DFT results

Calculations on interstitial O in a stack of monoclinic ZrO2(010) between TiN(001) electrodes with 5.5 more O per nm² (1.8 Å from the electrode's outer plane at interface 2, 9.2×10¹³ per cm²) with HSE (remark: one site in one model; the defect moves or rebonds away from this site) yield a defect-induced gain in Bader electrons of the electrode of -0.92 and a QTAIM atomic charge of O of -1.14 e. Calculations on N on O's site in amorphous In-Zn oxide (In:Zn = 1:1) (at an O site originally bonded to In at 2.08 Å, In at 2.09 Å, In at 2.26 Å, In at 2.33 Å) with HSE06 (relaxed in HSE06) (remark: a learned potential made the glass; not checked against measurements, and a related check on crystals missed; one site in one model; includes a lasting rearrangement of the glass) yield a (0/-) CTL below the CBM of 0.68 eV and an acceptor ionization energy (0/-) of 1.33 eV. Calculations on an O atom (bonded to 3 In at 2.09 to 2.14 Å) in indium zinc oxide (amorphous, 2 In per 1 Zn) (defect-free, quenched sample 1) with LAK on r2SCAN geometries (remark: such values missed their lab check; a learned potential made the glass) yield an oxygen-17 quadrupolar coupling C_Q of 3.74 MHz. With r2SCAN+rVV10, we obtain for ZrO$_2$ (polar orthorhombic, No. 29) doped with In and Nb on 6.25% and 6.25% of the cation sites respectively (stress-free, one quasi-random Zr28In2Nb2O64 cell) (remark: not checked against measurements) a direction-averaged optical permittivity of 5.12. With HSE06 ΔSCF on r2SCAN geometries, we obtain for a F$_\text{C}$ center in 4H-carborundum (4H polytype, charge +3, on the C site with 4 Si at 1.88 to 1.90 Å, atom: Si with 3 C at 1.82 to 1.83 Å and 1 F at 1.88 Å, 1.9 Å from the defect) (remark: such values missed their lab check; the frozen core may make Si's shifts 10 to 20% too large) a Si 2p binding energy shift with respect to the corresponding site in the pristine bulk of 2.31 eV and a Si 2p core-level binding energy shift relative to the average over Si sites in the perfect crystal of 2.29 eV. Calculations on an isolated pair of neutral Ga and Ag atoms (lowest electronic state found, spin-unrestricted) with scalar-relativistic r2SCAN yield a net number of unpaired electrons at 1.3 Å of 2, a net number of unpaired electrons at 1.4 Å of 0.00, a net number of unpaired electrons at 1.5 Å of 0.00, a net number of unpaired electrons at 1.6 Å of 0.00, a net number of unpaired electrons at 1.8 Å of 0.00 and a net number of unpaired electrons at 2 Å of 0.00. Calculations on Mg on Y's site in rhombohedral YOF [R-3m] with DD-RSH-CAM (remark: the host's gap may be too wide; this method missed its lab check) yield a (+/-) CTL above the VBM of 2.97 eV and a (+/-) CTL below the CBM of 5.55 eV. With r²SCAN, we obtain for NbNiP [Pnma] (r2SCAN structure, axes b < a < c) a ρλ along the a axis at constant λ of 41.9 ×10⁻¹⁶ Ω m², a ρ₀λ product along b (constant mean free path approximation) of 44.1 ×10⁻¹⁶ Ω m², a resistivity–mean free path product for transport along c, constant-λ approximation of 37.6 ×10⁻¹⁶ Ω m² and a ratio λ/⟨σ⟩ of mean free path to direction-averaged conductivity (constant λ) of 41.0 ×10⁻¹⁶ Ω m².